Simulation summary

1. isolated neutral He–Ga atom pair, lowest electronic state found, spin-unrestricted: scalar-relativistic r2SCAN twice the total spin projection (2S_z) at 0.07 Å 3, twice the total spin projection (2S_z) at 0.1 Å 3, twice the total spin projection (2S_z) at 0.125 Å 3, twice the total spin projection (2S_z) at 0.15 Å 3, twice the total spin projection (2S_z) at 0.2 Å 3, twice the total spin projection (2S_z) at 0.25 Å 3
2. isolated neutral S–Xe atom pair, lowest electronic state found, spin-unrestricted: scalar-relativistic MP2 (remark: unlike r2SCAN's) twice the total spin projection (2S_z) at 0.6 Å 4